1. C₁₀H₄Cl₅NO₂S (space group P-1, #2), -2% [001] uniaxial strain: r2SCAN+D3(BJ) (remark: doubtful) hole effective mass m_h* harmonically averaged over directions 3.415 m₀
2. TiHfS₃Se (space group Cm, #8): MS-PBEl hole effective mass m_h* harmonically averaged over directions 0.259 m₀
3. Cs3H2F (space group Immm): PBEsol+D3 (remark: doubtful) hole effective mass m_h* harmonically averaged over directions 0.999 m₀
4. Ti₂SnPb₃O₉ (space group Pm, #6): DFT (PBEsol) (remark: doubtful) hole effective mass m_h* harmonically averaged over directions 0.567 m₀